Relaxed structures from a DFT study of these cases, among others:
- a bilayer of GaSe-type GaInS2 (S-In-Ga-S from the bottom) on ZrS2 in AbC AbbA stacking; sites lettered from the bottom, anions in capitals, strained to a common lattice
- a bilayer of GaSe-type GaInS2 (S-In-Ga-S from the bottom) on ZrS2 in AbC BccB stacking; sites lettered from the bottom, anions in capitals, strained to a common lattice
- a bilayer of GaSe-type GaInS2 (S-In-Ga-S from the bottom) on ZrS2 midway between AbC AbbA and AbC BccB stacking; sites lettered from the bottom, anions in capitals, strained to a common lattice
- a bilayer of GaSe-type GaInS2 (S-In-Ga-S from the bottom) on ZrS2 in AbC CaaC stacking; sites lettered from the bottom, anions in capitals, strained to a common lattice
- a bilayer of GaSe-type GaInS2 (S-In-Ga-S from the bottom) on ZrS2 sliding from AbC AbbA to AbC BccB stacking; sites lettered from the bottom, anions in capitals, strained to a common lattice
- a bilayer of GaSe-type GaInS2 (S-In-Ga-S from the bottom) on ZrS2 with its upper layer shifted 1/6 of the cell's long diagonal from AbC CaaC stacking; sites lettered from the bottom, anions in capitals, strained to a common lattice
- a bilayer of GaSe-type GaInS2 (S-In-Ga-S from the bottom) on ZrS2 with its upper layer shifted 5/12 of the cell's long diagonal from AbC CaaC stacking; sites lettered from the bottom, anions in capitals, strained to a common lattice
- a bilayer of GaSe-type GaInS2 (S-In-Ga-S from the bottom) on ZrS2 with its upper layer shifted 7/12 of the cell's long diagonal from AbC CaaC stacking; sites lettered from the bottom, anions in capitals, strained to a common lattice

They can include metastable forms, forms that only their symmetry keeps from distorting, and reference structures, such as a clean host or a free molecule. Many lattices were held, and may come from another functional.

A free-standing sheet (2 S and 1 Zr atoms), relaxed in r2SCAN+rVV10:
3
Lattice="3.1984 -1.8466 0 3.1984 1.8466 0 0 0 17" pbc="T T F"
S 0 0 7.065
Zr 2.132 0 8.5
S 4.264 0 9.935

A free-standing sheet (1 Ga, 1 In, 4 S and 1 Zr atoms), relaxed in r2SCAN+rVV10:
7
Lattice="3.1984 -1.8466 0 3.1984 1.8466 0 0 0 25" pbc="T T F"
S 0 0 6.781
Zr 2.132 0 8.216
S 4.264 0 9.65
S 4.264 0 13.285
In 0 0 14.56
Ga 0 0 17.179
S 4.264 0 18.209

A free-standing sheet (1 Ga, 1 In, 4 S and 1 Zr atoms), relaxed in r2SCAN+rVV10 with the layers' lateral shift held:
7
Lattice="3.1984 -1.8466 0 3.1984 1.8466 0 0 0 25" pbc="T T F"
S 0.001 0 6.919
Zr 2.135 0 8.354
S 4.261 0 9.788
S 5.348 0 13.162
In 1.079 0 14.436
Ga 1.051 0 17.054
S 5.316 0 18.084

A free-standing sheet (1 Ga, 1 In, 4 S and 1 Zr atoms), relaxed in r2SCAN+rVV10:
7
Lattice="3.1984 -1.8466 0 3.1984 1.8466 0 0 0 25" pbc="T T F"
S 0 0 7.077
Zr 2.132 0 8.512
S 4.264 0 9.947
S 0 0 12.976
In 2.132 0 14.249
Ga 2.132 0 16.867
S 0 0 17.897

A free-standing sheet (1 Ga, 1 In, 4 S and 1 Zr atoms), relaxed in r2SCAN+rVV10 with the layers' lateral shift held:
7
Lattice="3.1984 -1.8466 0 3.1984 1.8466 0 0 0 25" pbc="T T F"
S 6.396 0 7.05
Zr 2.132 0 8.485
S 4.266 0 9.92
S 0.525 0 13.014
In 2.66 0 14.287
Ga 2.672 0 16.906
S 0.54 0 17.936

A free-standing sheet (1 Ga, 1 In, 4 S and 1 Zr atoms), relaxed in r2SCAN+rVV10 with the layers' lateral shift held:
7
Lattice="3.1984 -1.8466 0 3.1984 1.8466 0 0 0 25" pbc="T T F"
S 6.396 0 7.012
Zr 2.133 0 8.446
S 4.264 0 9.881
S 1.065 0 13.048
In 3.199 0 14.322
Ga 3.198 0 16.941
S 1.066 0 17.97

A free-standing sheet (1 Ga, 1 In, 4 S and 1 Zr atoms), relaxed in r2SCAN+rVV10 with the layers' lateral shift held:
7
Lattice="3.1984 -1.8466 0 3.1984 1.8466 0 0 0 25" pbc="T T F"
S 0 0 7.017
Zr 2.134 0 8.452
S 4.263 0 9.886
S 1.605 0 13.038
In 3.737 0 14.312
Ga 3.725 0 16.931
S 1.593 0 17.961

A free-standing sheet (1 Ga, 1 In, 4 S and 1 Zr atoms), relaxed in r2SCAN+rVV10:
7
Lattice="3.1984 -1.8466 0 3.1984 1.8466 0 0 0 25" pbc="T T F"
S 0 0 7.029
Zr 2.132 0 8.463
S 4.264 0 9.898
S 2.132 0 13.012
In 4.264 0 14.285
Ga 4.264 0 16.904
S 2.132 0 17.934

A free-standing sheet (1 Ga, 1 In, 4 S and 1 Zr atoms), relaxed in r2SCAN+rVV10 with the layers' lateral shift held:
7
Lattice="3.1984 -1.8466 0 3.1984 1.8466 0 0 0 25" pbc="T T F"
S 0 0 6.911
Zr 2.129 0 8.345
S 4.268 0 9.779
S 3.182 0 13.168
In 5.318 0 14.443
Ga 5.345 0 17.061
S 3.212 0 18.091

A free-standing sheet (2 S and 1 Zr atoms), relaxed in rev-vdW-DF2:
3
Lattice="3.2003 -1.8477 0 3.2003 1.8477 0 0 0 17" pbc="T T F"
S 0 0 7.061
Zr 2.134 0 8.5
S 4.267 0 9.939

A free-standing sheet (1 Ga, 1 In and 2 S atoms), relaxed in rev-vdW-DF2:
4
Lattice="3.2003 -1.8477 0 3.2003 1.8477 0 0 0 19" pbc="T T F"
S 0 0 7.007
Ga 2.134 0 8.064
In 2.134 0 10.695
S 0 0 11.996

A free-standing sheet (1 Ga, 1 In, 4 S and 1 Zr atoms), relaxed in rev-vdW-DF2:
7
Lattice="3.2003 -1.8477 0 3.2003 1.8477 0 0 0 26" pbc="T T F"
S 0 0 7.302
Zr 2.134 0 8.742
S 4.267 0 10.181
S 4.267 0 13.71
In 0 0 15.014
Ga 0 0 17.646
S 4.267 0 18.703

A free-standing sheet (1 Ga, 1 In, 4 S and 1 Zr atoms), relaxed in rev-vdW-DF2 with the layers' lateral shift held:
7
Lattice="3.2003 -1.8477 0 3.2003 1.8477 0 0 0 26" pbc="T T F"
S 0 0 7.428
Zr 2.137 0 8.868
S 4.263 0 10.308
S 5.351 0 13.595
In 1.08 0 14.898
Ga 1.051 0 17.531
S 5.318 0 18.588

A free-standing sheet (1 Ga, 1 In, 4 S and 1 Zr atoms), relaxed in rev-vdW-DF2:
7
Lattice="3.2003 -1.8477 0 3.2003 1.8477 0 0 0 26" pbc="T T F"
S 0 0 7.589
Zr 2.134 0 9.028
S 4.267 0 10.471
S 0 0 13.406
In 2.134 0 14.708
Ga 2.134 0 17.341
S 0 0 18.398

A free-standing sheet (1 Ga, 1 In, 4 S and 1 Zr atoms), relaxed in rev-vdW-DF2 with the layers' lateral shift held:
7
Lattice="3.2003 -1.8477 0 3.2003 1.8477 0 0 0 26" pbc="T T F"
S 6.399 0 7.56
Zr 2.133 0 9
S 4.268 0 10.442
S 0.524 0 13.446
In 2.661 0 14.749
Ga 2.674 0 17.381
S 0.541 0 18.438

A free-standing sheet (1 Ga, 1 In, 4 S and 1 Zr atoms), relaxed in rev-vdW-DF2 with the layers' lateral shift held:
7
Lattice="3.2003 -1.8477 0 3.2003 1.8477 0 0 0 26" pbc="T T F"
S 6.4 0 7.52
Zr 2.134 0 8.959
S 4.267 0 10.4
S 1.064 0 13.482
In 3.2 0 14.785
Ga 3.201 0 17.417
S 1.068 0 18.474

A free-standing sheet (1 Ga, 1 In, 4 S and 1 Zr atoms), relaxed in rev-vdW-DF2 with the layers' lateral shift held:
7
Lattice="3.2003 -1.8477 0 3.2003 1.8477 0 0 0 26" pbc="T T F"
S 0 0 7.521
Zr 2.136 0 8.96
S 4.265 0 10.401
S 1.605 0 13.476
In 3.738 0 14.779
Ga 3.729 0 17.411
S 1.596 0 18.468

A free-standing sheet (1 Ga, 1 In, 4 S and 1 Zr atoms), relaxed in rev-vdW-DF2:
7
Lattice="3.2003 -1.8477 0 3.2003 1.8477 0 0 0 26" pbc="T T F"
S 0 0 7.529
Zr 2.134 0 8.968
S 4.267 0 10.409
S 2.134 0 13.451
In 4.267 0 14.754
Ga 4.267 0 17.387
S 2.134 0 18.444

A free-standing sheet (1 Ga, 1 In, 4 S and 1 Zr atoms), relaxed in rev-vdW-DF2 with the layers' lateral shift held:
7
Lattice="3.2003 -1.8477 0 3.2003 1.8477 0 0 0 26" pbc="T T F"
S 0.001 0 7.419
Zr 2.129 0 8.858
S 4.271 0 10.298
S 3.185 0 13.602
In 5.321 0 14.906
Ga 5.348 0 17.538
S 3.214 0 18.595

A free-standing sheet (1 Ga, 1 In and 2 S atoms), relaxed in optB86b-vdW:
4
Lattice="3.194 -1.8441 0 3.194 1.8441 0 0 0 19" pbc="T T F"
S 0 0 7.006
Ga 2.129 0 8.065
In 2.129 0 10.692
S 0 0 11.996

A free-standing sheet (1 Ga, 1 In, 4 S and 1 Zr atoms), relaxed in optB86b-vdW:
7
Lattice="3.194 -1.8441 0 3.194 1.8441 0 0 0 26" pbc="T T F"
S 0 0 7.301
Zr 2.129 0 8.744
S 4.259 0 10.186
S 4.259 0 13.711
In 0 0 15.019
Ga 0 0 17.646
S 4.259 0 18.705

A free-standing sheet (1 Ga, 1 In, 4 S and 1 Zr atoms), relaxed in optB86b-vdW with the layers' lateral shift held:
7
Lattice="3.194 -1.8441 0 3.194 1.8441 0 0 0 26" pbc="T T F"
S 0 0 7.424
Zr 2.133 0 8.866
S 4.255 0 10.31
S 5.342 0 13.599
In 1.079 0 14.906
Ga 1.048 0 17.533
S 5.307 0 18.592

A free-standing sheet (1 Ga, 1 In, 4 S and 1 Zr atoms), relaxed in optB86b-vdW:
7
Lattice="3.194 -1.8441 0 3.194 1.8441 0 0 0 26" pbc="T T F"
S 0 0 7.582
Zr 2.129 0 9.024
S 4.259 0 10.47
S 0 0 13.414
In 2.129 0 14.718
Ga 2.129 0 17.346
S 0 0 18.405

A free-standing sheet (1 Ga, 1 In, 4 S and 1 Zr atoms), relaxed in optB86b-vdW with the layers' lateral shift held:
7
Lattice="3.194 -1.8441 0 3.194 1.8441 0 0 0 26" pbc="T T F"
S 6.387 0 7.554
Zr 2.129 0 8.997
S 4.26 0 10.442
S 0.523 0 13.452
In 2.655 0 14.757
Ga 2.67 0 17.385
S 0.541 0 18.444

A free-standing sheet (1 Ga, 1 In, 4 S and 1 Zr atoms), relaxed in optB86b-vdW with the layers' lateral shift held:
7
Lattice="3.194 -1.8441 0 3.194 1.8441 0 0 0 26" pbc="T T F"
S 6.387 0 7.514
Zr 2.13 0 8.956
S 4.259 0 10.4
S 1.063 0 13.488
In 3.194 0 14.794
Ga 3.195 0 17.422
S 1.066 0 18.48

A free-standing sheet (1 Ga, 1 In, 4 S and 1 Zr atoms), relaxed in optB86b-vdW with the layers' lateral shift held:
7
Lattice="3.194 -1.8441 0 3.194 1.8441 0 0 0 26" pbc="T T F"
S 0 0 7.515
Zr 2.131 0 8.958
S 4.257 0 10.401
S 1.602 0 13.481
In 3.731 0 14.787
Ga 3.722 0 17.415
S 1.592 0 18.473

A free-standing sheet (1 Ga, 1 In, 4 S and 1 Zr atoms), relaxed in optB86b-vdW:
7
Lattice="3.194 -1.8441 0 3.194 1.8441 0 0 0 26" pbc="T T F"
S 0 0 7.524
Zr 2.129 0 8.966
S 4.259 0 10.41
S 2.129 0 13.457
In 4.259 0 14.763
Ga 4.259 0 17.39
S 2.129 0 18.449

A free-standing sheet (1 Ga, 1 In, 4 S and 1 Zr atoms), relaxed in optB86b-vdW with the layers' lateral shift held:
7
Lattice="3.194 -1.8441 0 3.194 1.8441 0 0 0 26" pbc="T T F"
S 0 0 7.414
Zr 2.125 0 8.857
S 4.263 0 10.3
S 3.178 0 13.607
In 5.31 0 14.913
Ga 5.338 0 17.541
S 3.208 0 18.599

A free-standing sheet (1 Ga, 1 In, 4 S and 1 Zr atoms), relaxed in LDA:
7
Lattice="3.147 -1.8169 0 3.147 1.8169 0 0 0 25" pbc="T T F"
S 0 0 6.91
Zr 2.098 0 8.342
S 4.196 0 9.775
S 4.196 0 13.199
In 0 0 14.489
Ga 0 0 17.07
S 4.196 0 18.11

A free-standing sheet (1 Ga, 1 In, 4 S and 1 Zr atoms), relaxed in LDA with the layers' lateral shift held:
7
Lattice="3.147 -1.8169 0 3.147 1.8169 0 0 0 25" pbc="T T F"
S 0 0 7.041
Zr 2.101 0 8.472
S 4.194 0 9.906
S 5.258 0 13.081
In 1.059 0 14.371
Ga 1.038 0 16.952
S 5.234 0 17.992

A free-standing sheet (1 Ga, 1 In, 4 S and 1 Zr atoms), relaxed in LDA:
7
Lattice="3.147 -1.8169 0 3.147 1.8169 0 0 0 25" pbc="T T F"
S 0 0 7.224
Zr 2.098 0 8.655
S 4.196 0 10.093
S 0 0 12.878
In 2.098 0 14.166
Ga 2.098 0 16.748
S 0 0 17.787

A free-standing sheet (1 Ga, 1 In, 4 S and 1 Zr atoms), relaxed in LDA with the layers' lateral shift held:
7
Lattice="3.147 -1.8169 0 3.147 1.8169 0 0 0 25" pbc="T T F"
S 6.293 0 7.19
Zr 2.098 0 8.621
S 4.197 0 10.058
S 0.515 0 12.921
In 2.617 0 14.21
Ga 2.63 0 16.791
S 0.532 0 17.831

A free-standing sheet (1 Ga, 1 In, 4 S and 1 Zr atoms), relaxed in LDA with the layers' lateral shift held:
7
Lattice="3.147 -1.8169 0 3.147 1.8169 0 0 0 25" pbc="T T F"
S 6.293 0 7.141
Zr 2.1 0 8.572
S 4.195 0 10.008
S 1.047 0 12.963
In 3.147 0 14.253
Ga 3.148 0 16.834
S 1.05 0 17.874

A free-standing sheet (1 Ga, 1 In, 4 S and 1 Zr atoms), relaxed in LDA with the layers' lateral shift held:
7
Lattice="3.147 -1.8169 0 3.147 1.8169 0 0 0 25" pbc="T T F"
S 6.293 0 7.139
Zr 2.101 0 8.569
S 4.194 0 10.005
S 1.577 0 12.96
In 3.675 0 14.249
Ga 3.668 0 16.83
S 1.57 0 17.87

A free-standing sheet (1 Ga, 1 In, 4 S and 1 Zr atoms), relaxed in LDA:
7
Lattice="3.147 -1.8169 0 3.147 1.8169 0 0 0 25" pbc="T T F"
S 0 0 7.149
Zr 2.098 0 8.58
S 4.196 0 10.015
S 2.098 0 12.934
In 4.196 0 14.224
Ga 4.196 0 16.805
S 2.098 0 17.845

A free-standing sheet (1 Ga, 1 In, 4 S and 1 Zr atoms), relaxed in LDA with the layers' lateral shift held:
7
Lattice="3.147 -1.8169 0 3.147 1.8169 0 0 0 25" pbc="T T F"
S 0.001 0 7.027
Zr 2.094 0 8.458
S 4.199 0 9.892
S 3.136 0 13.092
In 5.235 0 14.382
Ga 5.256 0 16.963
S 3.157 0 18.002

A free-standing sheet (1 Ga, 1 In, 4 S and 1 Zr atoms), relaxed in r2SCAN+rVV10 with the layers' lateral shift held:
7
Lattice="3.1984 -1.8466 0 3.1984 1.8466 0 0 0 25" pbc="T T F"
S 3.198 1.845 6.971
Zr 2.133 -0.002 8.405
S 4.264 0.003 9.839
S 1.065 0.445 13.095
In 3.199 0.449 14.369
Ga 3.199 0.476 16.987
S 1.066 0.476 18.017
